Computed values

crystal, symmetry, case, method, remark, result
rutile SnO2, -, "Pt atom occupying a Sn lattice site, Δμi = 0 for all elements, relative to the elemental phases", r2SCAN with HSE06 band edges, not checked against measurements, energy of defect formation with the Fermi level at the gap centre 3.89 eV; stable charge state q at midgap EF 0.00 e
ordered AlSb0.125As0.875, F-43m, "Bi atom occupying an As lattice site, ordered alloy, 4-fold Al-coordinated 4b site, mean host bond length 2.48 Å, pure-element chemical potentials", rev-vdW-DF2 with HSE06 band edges, not checked against measurements, energy of defect formation with the Fermi level at the gap centre 1.53 eV; stable charge state q at midgap EF 0.00 e
ordered Mg0.125Zn0.875Se, F-43m, "Ba atom occupying a Mg lattice site, ordered compound, μi set to the pure elements", rev-vdW-DF2 with HSE06 band edges, not converged with the cell's size; not checked against measurements, energy of defect formation with the Fermi level at the gap centre 0.73 eV; stable charge state q at midgap EF 0.00 e
InAl3P4, P-43m, "K on In's site, an ordered alloy, with the pure elements as reservoirs", r2SCAN with HSE06 band edges + a polaron self-interaction correction, not checked against measurements, energy of defect formation with the Fermi level at the gap centre 3.65 eV; stable charge state q at midgap EF -1 e
tetragonal TiPbO3, -, "Nb atom occupying a Pb lattice site, Δμi = 0 for all elements, relative to the elemental phases", rev-vdW-DF2 with HSE06 band edges, not checked against measurements, energy of defect formation with the Fermi level at the gap centre -2.05 eV; stable charge state q at midgap EF 3 e
ordered Ga0.25Al0.75P, P-43m, "Sc atom occupying an Al lattice site, ordered compound, μi set to the pure elements", r2SCAN with HSE06 band edges, not checked against measurements, energy of defect formation with the Fermi level at the gap centre -0.21 eV; stable charge state q at midgap EF 0.00 e
α-Bi2Se3, -, "Si atom occupying a Bi lattice site, Δμi = 0 for all elements, relative to the elemental phases", HSE06 hybrid DFT, not checked against measurements, energy of defect formation with the Fermi level at the gap centre 0.34 eV; stable charge state q at midgap EF 1 e; charge-state +1 formation energy (EF at the VB maximum) -0.08 eV
tetragonal perovskite TiBaO3, -, "K atom occupying a Ti lattice site, Δμi = 0 for all elements, relative to the elemental phases", rev-vdW-DF2 with HSE06 band edges, the perfect host is probably unstable at 0 K; not checked against measurements, energy of defect formation with the Fermi level at the gap centre 8.68 eV; stable charge state q at midgap EF -3 e
zircon-type HfSiO4, -, "K atom occupying a Hf lattice site, Δμi = 0 for all elements, relative to the elemental phases", r2SCAN with HSE06 band edges, not checked against measurements, energy of defect formation with the Fermi level at the gap centre 9.13 eV; stable charge state q at midgap EF -3 e
ordered Ga0.5Al0.5Sb, P-4m2, "Cu interstitial defect, ordered compound, μi set to the pure elements", r2SCAN+rVV10 with HSE06 band edges, a lower state may be missing; not checked against measurements, energy of defect formation with the Fermi level at the gap centre 1.31 eV; stable charge state q at midgap EF 1 e
Al3YN4, Cm, "Ba atom occupying an Al lattice site, ordered alloy, Wyckoff position 2a, coordinated by 4 N at an average distance of 1.96 Å, chemical potentials referenced to the elemental phases", HSE06 hybrid DFT, not checked against measurements, energy of defect formation with the Fermi level at the gap centre 2.93 eV; stable charge state q at midgap EF -1 e; charge-state +1 formation energy (EF at the VB maximum) 3.80 eV; charge-state 0 formation energy (EF at the VB maximum) 4.17 eV; charge-state -1 formation energy (EF at the VB maximum) 4.80 eV
MgZnSe2, P-4m2, "B on Zn's site, an ordered alloy, with the pure elements as reservoirs", rev-vdW-DF2 with HSE06 band edges, not checked against measurements, energy of defect formation with the Fermi level at the gap centre 2.17 eV; stable charge state q at midgap EF 1 e